At the transition-state theory on r²SCAN+rVV10 level, the reaction Si-C + H2 → Si-H + H-C of one molecule with one Si-C bond in hydrogenated amorphous silicon carbonitride (a-SiCN:H, 39 at.% H, Si36N22C28H54 cell) (local environment of one typical 1.89 Å bond: 1 N and 3 C around the attacked Si, 4 Si around the leaving C, whose remaining bonds make 89°, 104° and 132° with that bond) (remark: not checked against measurements; the glass is a bond-switching model; no tunnelling or back reaction) shows a log10 of the pre-exponential factor in s⁻¹ at 900 °C, including the zero-point contribution of 11.9.
At the transition-state theory on r²SCAN+rVV10 level, the reaction Si-O + HF → Si-F + H-O of one molecule with one Si-O bond in B- and P-doped silica glass with B:P:Si = 3:2:14 (simulated as Si28B6P4O75) (one representative site, d(Si–O) = 1.61 Å, ∠Si–O–Si = 150°, attacked Si bound to 4 O, leaving O to 2 Si) (remark: not checked against measurements; the glass is a bond-switching model; no tunnelling or back reaction) shows a log10 of the pre-exponential factor in s⁻¹ at 900 °C, including the zero-point contribution of 11.7.
At the transition-state theory on r²SCAN+rVV10 level, the reaction Al-O + H2S → Al-SH + H-O of one molecule with one Al-O bond in amorphous phase of Al2O3 (a single typical 1.75 Å bond between the attacked Al (bound to 4 O) and the leaving O (bound to 3 Al, angles to the bond 123° and 132°)) (remark: not checked against measurements; a learned potential made the glass; other bonds change too; includes the molecule's move from another atom, where it may react more easily; the attacked bond doesn't fully break; no tunnelling or back reaction) shows a log10 of the pre-exponential factor in s⁻¹ at 25 °C, including the zero-point contribution of 13.0, a log10 of the pre-exponential factor in s⁻¹ at 400 °C, including the zero-point contribution of 13.1 and a log10 of the pre-exponential factor in s⁻¹ at 900 °C, including the zero-point contribution of 13.2.
At the transition-state theory on r²SCAN+rVV10 level, the reaction Si-C + HF → Si-F + H-C of one molecule with one Si-C bond in amorphous SiOCN (hydrogen content 11 at.%, cell composition Si40O40N18C10H14) (one typical bond, r = 1.84 Å, θ(Si–C–X) = 105°/109°/114°, nearest neighbors of attacked Si: 1 O and 3 C, of leaving C: 2 H and 2 Si) (remark: not checked against measurements; the glass is a bond-switching model; no tunnelling or back reaction) shows a log10 of the pre-exponential factor in s⁻¹ at 900 °C, including the zero-point contribution of 13.8.
According to transition-state theory on r²SCAN+rVV10, the reaction Si-CH3 + H2 → Si-H + CH4 of one molecule with one Si-CH3 bond in non-crystalline SiC hydrogenated to 42 at.% H (cell formula Si40C44H60) (single typical site, bond length 1.88 Å, first shell of target Si: 4 C, of leaving C: 3 H and 1 Si, angles to the bond at C: 106°, 108°, 120°) (remark: not checked against measurements; the glass is a bond-switching model; other bonds change too; no tunnelling or back reaction) has a log10 of the pre-exponential factor in s⁻¹ at 900 °C, including the zero-point contribution of 11.6.
At the transition-state theory on r²SCAN+rVV10 level, the reaction Si-H + H2S → Si-SH + H2 of one molecule with one Si-H bond in SiN:H (amorphous, H content 20 at.%, model Si44N62H26) (scissile bond 1.48 Å, one site picked for low product energy, Si reaction center bound to 1 H and 3 N, departing H bound to 1 Si) (remark: not checked against measurements; the glass is a bond-switching model; no tunnelling or back reaction) shows a log10 of the pre-exponential factor in s⁻¹ at 900 °C, including the zero-point contribution of 12.2.
According to transition-state theory on r²SCAN+rVV10, the reaction Si-CH3 + HCl → Si-Cl + CH4 of one molecule with one Si-CH3 bond in porous carbon-doped oxide (SiCOH) with a methyl-to-silicon ratio of 2:3 (Si27C18O45H54 supercell) (one typical bond, r = 1.83 Å, θ(Si–C–X) = 110°/110°/112°, nearest neighbors of attacked Si: 3 O and 1 C, of leaving C: 3 H and 1 Si) (remark: not checked against measurements; the glass is a bond-switching model; no tunnelling or back reaction) has a log10 of the pre-exponential factor in s⁻¹ at 900 °C, including the zero-point contribution of 12.2.
According to transition-state theory on r²SCAN+rVV10, the reaction Si-CH3 + NH3 → Si-NH2 + CH4 of one molecule with one Si-CH3 bond in OSG network (SiCOH) of composition Si30C10O55H30 with a third as many CH3 groups as silicon atoms (one typical bond, r = 1.83 Å, θ(Si–C–X) = 110°/111°/111°, nearest neighbors of attacked Si: 3 O and 1 C, of leaving C: 3 H and 1 Si) (remark: not checked against measurements; the glass is a bond-switching model; no tunnelling or back reaction) has a log10 of the pre-exponential factor in s⁻¹ at 25 °C, including the zero-point contribution of 12.7, a log10 of the first-order rate constant in s⁻¹ at 400 °C for a molecule adjacent to the bond of -7.0, a reaction rate per bond at 400 °C in equilibrium with a gas reservoir at 1 bar (log10 of the value in s⁻¹) of -10.0, a log10 of the pre-exponential factor in s⁻¹ at 400 °C, including the zero-point contribution of 11.5, a log10 of the first-order rate constant in s⁻¹ at 900 °C for a molecule adjacent to the bond of 0.5 and a reaction rate per bond at 900 °C in equilibrium with a gas reservoir at 1 bar (log10 of the value in s⁻¹) of -3.3.
According to transition-state theory on r²SCAN+rVV10, the reaction B-C + NH3 → B-NH2 + H-C of one molecule with one B-C bond in amorphous SiBCN (hydrogen content 8 at.%, cell composition Si28B24N54C8H10) (attack on B (linked to 2 N, 1 C) with C leaving (linked to 3 B, 1 Si, at 104°/113°/133° to the breaking bond), for one representative linkage of 1.62 Å) (remark: not checked against measurements; the glass is a bond-switching model; other bonds change too; includes the molecule's move from another atom, where it may react more easily; no tunnelling or back reaction) has a log10 of the pre-exponential factor in s⁻¹ at 25 °C, including the zero-point contribution of 15.0, a log10 of the pre-exponential factor in s⁻¹ at 400 °C, including the zero-point contribution of 13.7 and a log10 of the pre-exponential factor in s⁻¹ at 900 °C, including the zero-point contribution of 13.3.
At the transition-state theory on r²SCAN+rVV10 level, the reaction Si-OH + H2O → Si-OH + H2O of one molecule with one Si-OH bond in a-SiO2 (1 OH per 6 Si, Si36O75H6 supercell) (local environment of one typical 1.61 Å bond: 4 O around the attacked Si, 1 H and 1 Si on the leaving O, whose remaining bond makes 127° with that bond) (remark: not checked against measurements; the glass is a bond-switching model; no tunnelling or back reaction) shows a log10 of the pre-exponential factor in s⁻¹ at 25 °C, including the zero-point contribution of 12.4, a log10 of the first-order rate constant in s⁻¹ at 400 °C for a molecule adjacent to the bond of 0.5, a reaction rate per bond at 400 °C in equilibrium with a gas reservoir at 1 bar (log10 of the value in s⁻¹) of -2.3, a log10 of the pre-exponential factor in s⁻¹ at 400 °C, including the zero-point contribution of 11.7, a log10 of the first-order rate constant in s⁻¹ at 900 °C for a molecule adjacent to the bond of 5.0 and a reaction rate per bond at 900 °C in equilibrium with a gas reservoir at 1 bar (log10 of the value in s⁻¹) of 0.9.
At the transition-state theory on r²SCAN+rVV10 level, the reaction In-O + H2O → In-OH + H-O of one molecule with one In-O bond in amorphous phase of InGaZnO4 (one reaction site selected for a low transition state, bond length 2.13 Å, 5 O on the attacked In, 1 Ga and 2 In on the leaving O, angles to that bond at O of 94° and 120°) (remark: not checked against measurements; a learned potential made the glass; other bonds change too; includes the molecule's move from another atom, where it may react more easily; the attacked bond doesn't fully break; no tunnelling or back reaction) shows a log10 of the pre-exponential factor in s⁻¹ at 25 °C, including the zero-point contribution of 14.5, a log10 of the pre-exponential factor in s⁻¹ at 400 °C, including the zero-point contribution of 13.8 and a log10 of the pre-exponential factor in s⁻¹ at 900 °C, including the zero-point contribution of 13.7.
At the transition-state theory on r²SCAN+rVV10 level, the reaction Si-O + CH3OH → Si-OCH3 + H-O of one molecule with one Si-O bond in amorphous phase of SiO2 (one representative site, d(Si–O) = 1.62 Å, ∠Si–O–Si = 142°, attacked Si bound to 4 O, leaving O to 2 Si) (remark: not checked against measurements; a learned potential made the glass; no tunnelling or back reaction) shows a log10 of the pre-exponential factor in s⁻¹ at 900 °C, including the zero-point contribution of 12.2.
At the transition-state theory on r²SCAN+rVV10 level, the reaction Si-Si + HF → Si-F + H-Si of one molecule with one Si-Si bond in amorphous SiO_x (x = 1.75) in a supercell of composition Si40O70 (representative site, bond length 2.32 Å, first shell of attacked Si: 3 O + 1 Si, first shell of leaving Si: 3 O + 1 Si at 104°, 114°, 115° to the bond) (remark: not checked against measurements; the glass is a bond-switching model; other bonds change too; no tunnelling or back reaction) shows a log10 of the pre-exponential factor in s⁻¹ at 900 °C, including the zero-point contribution of 12.4.
According to transition-state theory on r²SCAN+rVV10, the reaction Si-N + H2O → Si-OH + H-N of one molecule with one Si-N bond in silicon-rich hydrogenated amorphous silicon nitride (SiN:H) with 13% H (modelled as Si52N56H16) (at one 1.75 Å bond picked for a low transition state, with the attacked Si bonded to 3 N and 1 Si, and the leaving N to 1 H and 2 Si at angles of 109° and 123° to the bond) (remark: not checked against measurements; the glass is a bond-switching model; the attacked bond doesn't fully break; no tunnelling or back reaction) has a log10 of the pre-exponential factor in s⁻¹ at 25 °C, including the zero-point contribution of 12.2, a log10 of the first-order rate constant in s⁻¹ at 400 °C for a molecule adjacent to the bond of 7.2, a reaction rate per bond at 400 °C in equilibrium with a gas reservoir at 1 bar (log10 of the value in s⁻¹) of 4.9, a log10 of the pre-exponential factor in s⁻¹ at 400 °C, including the zero-point contribution of 11.3, a log10 of the first-order rate constant in s⁻¹ at 900 °C for a molecule adjacent to the bond of 8.7 and a reaction rate per bond at 900 °C in equilibrium with a gas reservoir at 1 bar (log10 of the value in s⁻¹) of 5.0.
At the transition-state theory on r²SCAN+rVV10 level, the reaction Si-O + H2 → Si-H + H-O of one molecule with one Si-O bond in amorphous silicon oxyfluoride (SiOF) whose F atomic fraction is 7% (represented by Si36F8O68) (one bond chosen for product stability, 1.63 Å long, coordination 4 O at the attacked Si and 2 Si at the leaving O, angle at that O 123°) (remark: not checked against measurements; the glass is a bond-switching model; no tunnelling or back reaction) shows a log10 of the pre-exponential factor in s⁻¹ at 900 °C, including the zero-point contribution of 11.4.
At the transition-state theory on r²SCAN+rVV10 level, the reaction Si-C + NH3 → Si-NH2 + H-C of one molecule with one Si-C bond in organosilicate glass (SiCOH) with CH2 as a quarter of its bridges (modelled as Si32C16O48H32) (at one 1.87 Å bond picked as typical, with the attacked Si bonded to 2 O and 2 C, and the leaving C to 2 H and 2 Si at angles of 108°, 108° and 120° to the bond) (remark: not checked against measurements; the glass is a bond-switching model; no tunnelling or back reaction) shows a log10 of the pre-exponential factor in s⁻¹ at 25 °C, including the zero-point contribution of 13.9, a log10 of the first-order rate constant in s⁻¹ at 400 °C for a molecule adjacent to the bond of -6.6, a reaction rate per bond at 400 °C in equilibrium with a gas reservoir at 1 bar (log10 of the value in s⁻¹) of -11.8, a log10 of the pre-exponential factor in s⁻¹ at 400 °C, including the zero-point contribution of 12.8, a log10 of the first-order rate constant in s⁻¹ at 900 °C for a molecule adjacent to the bond of 1.3 and a reaction rate per bond at 900 °C in equilibrium with a gas reservoir at 1 bar (log10 of the value in s⁻¹) of -4.2.
According to transition-state theory on r²SCAN+rVV10, the reaction B-O + H2O → B-OH + H-O of one molecule with one B-O bond in borosilicate glass (Si30B8O72 model, Si:B = 15:4) (single site picked for low TS energy, d(B–O) = 1.37 Å, attacked B coordination 3 O, leaving O coordination 1 B + 1 Si, ∠B–O–Si = 124°) (remark: not checked against measurements; the glass is a bond-switching model; no tunnelling or back reaction) has a log10 of the pre-exponential factor in s⁻¹ at 25 °C, including the zero-point contribution of 14.8, a log10 of the first-order rate constant in s⁻¹ at 400 °C for a molecule adjacent to the bond of 7.6, a reaction rate per bond at 400 °C in equilibrium with a gas reservoir at 1 bar (log10 of the value in s⁻¹) of 3.0, a log10 of the pre-exponential factor in s⁻¹ at 400 °C, including the zero-point contribution of 13.8, a log10 of the first-order rate constant in s⁻¹ at 900 °C for a molecule adjacent to the bond of 9.9 and a reaction rate per bond at 900 °C in equilibrium with a gas reservoir at 1 bar (log10 of the value in s⁻¹) of 3.9.